DFT results

HNMe2 adsorbed on bare RuO2(110), coverage 0.85 per nm², intact | r²SCAN+rVV10 (remark: the slab's magnetism is unchecked; the slab's magnetism is probably much exaggerated) | shortest interfacial N-Ru bond, adsorbate N to substrate Ru: 2.17 Å | shortest hydrogen bond donated by the adsorbate's N-H group, H···O distance: 2.02 Å | largest change in carbon-nitrogen bond length on adsorption: 0.022 Å | largest change in nitrogen-hydrogen bond length on adsorption: 0.016 Å | largest change in carbon-hydrogen bond length on adsorption: -0.010 Å
N2/Ru(0001) precovered with p-cymene at a density of 0.6 nm⁻², 1.59 nm² cell, cymene: p-cymene | rev-vdW-DF2 | nearest-neighbour N_ads–Ru_surf distance: 1.96 Å | length of the N–N bond in the adsorbed state: 1.12 Å